Computed values

CdBi2 (C2/m) by r2SCAN+rVV10 => optical absorption per unit volume of a small spherical particle in water between 400 and 700 nm 9.5 μm²/μm³, optical absorption per unit volume of a small spherical particle in water between 700 and 1350 nm 2.3 μm²/μm³